r2SCAN on r2SCAN+rVV10 geometries predicts that a C atom (bonded to 2 N, and to Ti of the surface) of intact adsorbed 1,3-dimethylimidazol-2-ylidene on hydroxylated (001) surface of anatase TiO$_2$ with 4.7 terminal OH groups per nm² (coverage 0.78 per nm²) (remark: the real surface's full reconstruction is left out; at best metastable, as a reacted form is lower) has a Q$_{Bader}$ of C (ground state) of 0.77 e, a C Bader charge (core-hole state, incl. hole charge) of -0.09 e and a number of electrons gained by the adsorbate on core-hole formation from Bader analysis, which overestimates the charge transfer of 0.23. DFT-LDA predicts that rutile TiO2 with 1 Zn for Ti and 1 interstitial Zn in 16 formula units (lowest arrangement found, stress-free, space group Cm, the ideal rutile cell's axes a ≤ b) (remark: the same calculation in r2SCAN+rVV10 missed its lab check; the rutile cell can't hold a distortion that may lower it; undoped rutile TiO2 comes out much too soft) has a soft-mode frequency along the a axis of 167 1/cm, a frequency of the b-polarised soft phonon of 132 1/cm, a soft-mode frequency along the c axis of 178 1/cm, a soft-mode share of the a-axis lattice permittivity of 0.30, a soft-mode dielectric strength normalised to the sum over all polar phonons (E ∥ b) of 0.20 and a c-axis soft-mode contribution normalized to the c-axis ionic dielectric constant of 0.39. B3LYP-D4/C-PCM gives the first transition state (TS1) along the pathway by which HF breaks the Ga–N bond of Ga(OH)F(H$_2$O)-NHGa(OH)$_2$(H$_2$O) (a cluster representing GaN) in water (3 further explicit waters, etchant at 1 mol/L, a path on which the metal first binds the new group; at this point: Ga-F forms) a Ga–N distance to the leaving group of 1.950 angstrom, a magnitude of the unstable-mode frequency of 60 1/cm, a Ga-F distance (forming bond) of 2.812 angstrom and an entering group–reaction centre–leaving group angle of 79 °. r2SCAN+rVV10 gives the band of the Ga-O stretch of OH bonded to two Ga (the higher in wavenumber of 2 such; one mode per cell) at the reacting site after the step O-GaMe2* + H2O → O-GaMe(OH)* + CH4 (earlier: GaMe3 binds at O-H and loses Me as CH4) on amorphous InGaZnO$_4$ slab bearing 6.9 OH per square nanometer of surface (1.2 nm² cell) (remark: such values missed their lab check in r2SCAN+rVV10; one small patch, and a learned potential made the glass; the product may have lower forms) a band position (harmonic approximation) of 500 1/cm and a harmonic wavenumber with deuterium substituted for hydrogen of 475 1/cm. DFT-LDA predicts that Ca/O co-substituted zinc-blende Al$_{0.75}$Sc$_{0.25}$N with cation-site Ca and anion-site O fractions of 4.17% and 4.17% respectively (stress-free, one quasi-random Al34Sc12Ca2N46O2 cell) (remark: not checked against measurements) has a lattice parameter a of 4.486 angstrom. r2SCAN ΔSCF gives an O atom (neighbours Ga at 1.82 Å (which has 4 O), In at 2.06 Å (5 O), In at 2.12 Å (6 O)) in amorphous oxide of In and Ga in the atomic ratio 1:2 (defect-free, quenched sample 6) (remark: not checked against measurements; a learned potential made the glass) a XPS chemical shift ΔE$_b$ of the O 1s level relative to its mean in the defect-free film of -0.20 eV. G0W0@ωB97X-D3(BJ)//ωB97X-D3(BJ) gives gaseous As(SiH3)3 (name: tris(silyl)arsine) a vertical ionization energy from occupied level 1 (counted from the HOMO, degenerate levels as one) of 9.5 eV, a vertical ionization energy from occupied level 2 (counted from the HOMO, degenerate levels as one) of 10.4 eV, a vertical ionization energy from occupied level 3 (counted from the HOMO, degenerate levels as one) of 12.5 eV, a vertical ionization energy from occupied level 4 (counted from the HOMO, degenerate levels as one) of 13.1 eV, a vertical ionization energy from occupied level 5 (counted from the HOMO, degenerate levels as one) of 13.4 eV and a vertical ionization energy from occupied level 6 (counted from the HOMO, degenerate levels as one) of 16.6 eV. rev-vdW-DF2 predicts that SiHCH$_3$ on a NiSi(010) surface terminated by both Ni and Si atoms (indexed with b < a < c) (remark: this method missed its lab check; some starts fell apart, so it may be short-lived) has a formation energy referenced to gas-phase CH$_4$, SiH$_4$ and H$_2$ of -1.02 eV. transition-state theory on HSE06-D3(BJ)//r2SCAN+rVV10 predicts that the reaction AlCl3(g) → AlCl2* + Cl* (dissociative adsorption; the two halves go to the two atoms of one dimer) at whichever two nearby dimer atoms give the lowest path (bare Si and bare Si) on adsorbate-free Si(001)-(2 × 1) (2.36 nm² cell) (remark: r2SCAN+rVV10 missed its lab check on barriers; the saddle may be that of another motion) has a log_10 k(400 °C) for barrier crossing by the adsorbed reactant (k in s⁻¹) of 10.8, a log_10 k(600 °C) for barrier crossing by the adsorbed reactant (k in s⁻¹) of 11.2, a log_10 k(800 °C) for barrier crossing by the adsorbed reactant (k in s⁻¹) of 11.4 and a log_10 k(1000 °C) for barrier crossing by the adsorbed reactant (k in s⁻¹) of 11.5. TASK gives a Si vacancy near the Si$_3$N$_4$/Si(111) interface (7.0 Å into the Si from interface 1, at a site bonded to 4 Si) (remark: one site in one model; a nearby site is lower; a lower state of another sort isn't counted; not converged with the cell's size; the same calculation in HSE06 missed its lab check) a U_eff (q = -1) of 0.31 eV. HSE06 ΔSCF predicts that a Si atom (bonded to 3 O at 1.66 to 1.70 Å and 1 Si at 2.39 Å; 1.5 Å from the defect's centre; 1.9 Å into the amorphous SiO2 from the interface) at an O vacancy (charge 0; 3.1 Å into the amorphous SiO2 from the interface) in a stack of SiO2 on 4H-SiC(11-20) (remark: atoms' shifts narrowly missed their lab check; one small model of the interface; the frozen core made Si's shifts 12% too large in test molecules) has a Si 2p core-level shift relative to the same atom in the defect-free structure of -0.61 eV. HSE06 hybrid DFT predicts that a Be$_{\mathrm{In}}$ center in ordered In$_{0.5}$Al$_{0.5}$P [P$\bar{4}$m2, tetragonal] has a minimum Be–P interatomic distance in charge state -1 of 2.25 angstrom and a displacement of Be from the lattice site in charge state -1 of 0.01 angstrom. r2SCAN+rVV10 predicts that HfO$_2$:Ba,W (6.25 and 6.25 cat%, respectively) in the monoclinic P21/c phase (stress-free, one quasi-random Hf28Ba2W2O64 cell) has an average clamped static dielectric constant of 21.9, a lowest principal low-frequency permittivity at constant strain, electronic plus ionic of 17.7, a middle principal static relative permittivity at fixed strain of 22.6 and a largest principal static ε$_r$ at constant strain of 25.2. r2SCAN ΔSCF on r2SCAN+rVV10 geometries gives a surface Zr atom (bonded to 6 O and H; 1.1 Å below the adsorbate-free surface's top heavy atom) beside intact adsorbed SiH3(NiPr2) on clean m-ZrO$_2$($\bar{1}$11) (coverage 0.75 per nm²) (remark: its lab check passed, but had no case like this; less sure for a transition metal in a compound) a Zr 3d5/2 core-level shift with respect to the substrate line of 0.02 eV, a Zr 3d5/2 initial-state shift vs. the substrate line of 0.00 eV and a final-state (screening) contribution to the Zr 3d5/2 binding energy shift from the substrate line of 0.02 eV. LAK on r2SCAN geometries predicts that an O atom (neighbours Ga at 1.82 Å (which has 3 O), Zn at 1.90 Å (4 O), Ga at 1.96 Å (5 O); 3.02 Å from the defect) at an O vacancy holding one H (charge 0; as H on metal; the missing O was bonded to 1 Ga and 3 Zn; nearest metals Zn at 1.8 Å, Zn at 1.9 Å, Ga at 1.9 Å, Ga at 2.9 Å and Zn at 3.0 Å) in amorphous Ga-Zn oxide (Ga:Zn = 1:1) (remark: not checked against measurements; a learned potential made the glass; it may ionize in a larger cell; this form is never the stable one in HSE06) has an isotropic ¹⁷O hyperfine constant a$_{iso}$ of -66.7 MHz, a smallest-magnitude ¹⁷O A-tensor principal component of -57.5 MHz, a ¹⁷O hyperfine tensor eigenvalue of second-largest magnitude of -57.7 MHz and a largest-magnitude ¹⁷O A-tensor principal component of -84.8 MHz. HSE06 hybrid DFT gives an O vacancy near an interface of the HfO$_2$/SiO$_2$/Si(001) stack (0.3 Å into the Si from interface 1, the upper (001) face of Si against SiO2, total charge 0, reaction: Si-Si + NH3 → Si-NH2 + H-Si) (remark: one path at one site in one model; the molecule starts bonded to another atom; not checked against measurements) an E$_{IS}$ relative to neutral site + NH$_3$(g) of -1.68 eV.